Simulation summary

Crystal & Case & Theory & Remark & Result \\
\hline
fluorite-type PrH2(110)/pyrochlore La2Zr2O7(110) interface & - & r²SCAN+rVV10 with HSE06 band edges & this method failed a lab check: a barrier's change between two metals on one substrate; 4f levels left out & Schottky barrier Φn 1.21 eV; Schottky barrier Φp 4.34 eV \\
fcc Cu(110)/orthorhombic SrGd2O4(001) interface & - & r²SCAN+rVV10 with HSE06 band edges & this method failed a lab check: a barrier's change between two metals on one substrate; 4f levels left out & Schottky barrier Φn 1.71 eV; Schottky barrier Φp 3.37 eV \\
orthorhombic Pd3B(001)/cubic InAs(110) interface & - & r²SCAN+rVV10 with HSE06 band edges & this method failed a lab check: a barrier's change between two metals on one substrate & Schottky barrier Φn -0.31 eV; Schottky barrier Φp 0.60 eV \\
O-terminated diamond(111) covered by Zr5Ge3 & - & r²SCAN with HSE06 band edges & this method failed its lab check & Schottky barrier Φn 3.45 eV; Schottky barrier Φp 1.85 eV \\
cubic LaB6(111)/rhombohedral YOF(0001) interface & - & r²SCAN+rVV10 with HSE06 band edges & this method failed a lab check: a barrier's change between two metals on one substrate & Schottky barrier Φn 2.31 eV; Schottky barrier Φp 4.35 eV \\
D022 NbGa3(001)/cubic AlAs(100) interface & - & r²SCAN+rVV10 with HSE06 band edges & this method failed a lab check: a barrier's change between two metals on one substrate & Schottky barrier Φn 1.19 eV; Schottky barrier Φp 0.79 eV \\
monoclinic NbTe2(10-1)/monoclinic SrGeO3(11-1) interface & - & r²SCAN+rVV10 with HSE06 band edges & this method failed a lab check: a barrier's change between two metals on one substrate & Schottky barrier Φn 1.36 eV; Schottky barrier Φp 3.91 eV \\
Os(0001) bonded to rutile-structured GeO2(110) & - & r²SCAN+rVV10 with HSE06 band edges & - & Schottky barrier Φn 1.20 eV \\
Pt_Ni substitutional defect at the interface between NiSi(101) and Si(111) & at a coverage of 1.95 × 10¹⁴ atoms cm⁻² & DFT (r2SCAN) & an idealized interface; this method failed its lab check & electron SBH 0.35 eV; SBH for holes 0.43 eV \\
Pt3Sn(111) bonded to SrHfO3(001) & - & r²SCAN+rVV10 with HSE06 band edges & - & Schottky barrier Φn 2.73 eV \\
InAlAs2(110) covered by YB2 & - & r²SCAN with HSE06 band edges & this method failed its lab check & Schottky barrier Φn 0.39 eV; Schottky barrier Φp 0.97 eV \\
ZnO(000-1) covered by NiSi2 & - & r²SCAN with HSE06 band edges & this method failed its lab check & Schottky barrier Φn 0.08 eV; Schottky barrier Φp 2.42 eV \\
Pt(001) bonded to PbWO4(101) & - & r²SCAN+rVV10 with HSE06 band edges & - & Schottky barrier Φn 2.55 eV \\
β-Ga2O3(100) covered by Zr3Cu4Si2 & - & r²SCAN with HSE06 band edges & this method failed its lab check & Schottky barrier Φn 0.10 eV; Schottky barrier Φp 4.08 eV \\
CoAl(110) on BN(0001) (layered boron nitride structure) & - & r²SCAN+rVV10 with HSE06 band edges & - & Schottky barrier Φn 3.74 eV \\
Co(0001) bonded to tetragonal zirconia-structured HfO2(101) & - & r²SCAN+rVV10 with HSE06 band edges & - & Schottky barrier Φn 2.65 eV \\